Computed values

Within r2SCAN, the (101) surface of Zn4BeS5 (space group I-4m2) is found to have a surface energy of 0.66 J/m².
Within r2SCAN, a Cu<sub>2</sub>HgGeTe<sub>2</sub>S<sub>2</sub>(112) slab (space group Fmm2) is found to have a surface energy of 0.33 J/m².
Within r2SCAN, a Be<sub>2</sub>GeSiP<sub>4</sub>(100) slab (space group I-4) is found to have a surface energy of 1.24 J/m².
Within r2SCAN, the (221) surface of vanadium manganese silicide V<sub>6</sub>MnSi (space group Pm-3) is found to have a surface energy of 2.77 J/m².
a LuGG garnet(110) slab was studied in r2SCAN, where its surface energy equals 2.02 J/m².
an intermetallic SrPtIn<sub>4</sub>(021) slab (space group Cmcm) was studied in r2SCAN, where its surface energy equals 0.82 J/m².
a Zn<sub>2</sub>SnSiAs<sub>4</sub>(110) slab (space group I-4) was studied in r²SCAN+rVV10, where its surface energy equals 0.85 J/m².
Within r2SCAN, an intermetallic W<sub>31</sub>Zn(211) slab (space group Fm-3m) is found to have a surface energy of 3.67 J/m².